HSEsol predicts that Ta$_{2}$O$_{5}$ in Pmmn, #59 has a computed max. energy gap near E$_{F}$ of 3.590 eV and a computed gap between the highest occupied and lowest unoccupied levels of 3.590 eV. In experiments on Ta2O5 (phase not stated), the band gap is 3.9 eV.
PBE predicts that the (10-10) surface of wurtzite InAs in P63mc (7.5 Å film) has a surface formation energy of 0.37 J/m². Measurements on InAs (F-43m) find a surface energy of 0.43 J/m² (single crystal, (110) face, indentation).